Simulation summary

According to HSE06-D3(BJ)//r2SCAN+rVV10, the reaction O-SiH2Me* + O3 → O-SiHMe(OOOH)* (oxidant's insertion; following O-H* + SiH3Me → O-SiH2Me* + H2; the grafted Si is bonded to one O of the surface) on SiO2(101) surface (α-cristobalite) bearing 4.9 OH/nm² as single silanols (cell cross-section 1.63 nm² parallel to the surface) (remark: not checked against measurements) has a reactant adsorption energy (negative if bound) of -0.27 eV, a product energy referenced to the separated reactants of -3.65 eV and a reaction energy for the lowest-energy site found, from separated reactants to product of -4.02 eV.